Computed values

crystal  space group  case  theory  remark  formation energy [eV]
ruthenium aluminide (RuAl)  Pm3̄m, no. 221  neutral Ru vacancy, reference state for the removed atom: pure Ru  r2SCAN+rVV10 on rescaled r2SCAN geometries  not checked against measurements  1.9
AlSc  Pm3̄m, no. 221  neutral Sc vacancy, reference state for the removed atom: pure Sc  PBEsol on rescaled r2SCAN geometries  not checked against measurements  1.3
ruthenium monosilicide (RuSi)  Pm3̄m, no. 221  neutral Ru vacancy, reference state for the removed atom: pure Ru  PBEsol on rescaled r2SCAN geometries  not checked against measurements  2.0
titanium nitride (TiN)  Fm3̄m, no. 225  neutral Ti vacancy, reference state for the removed atom: pure Ti  r2SCAN+rVV10 on rescaled r2SCAN geometries  not checked against measurements  3.2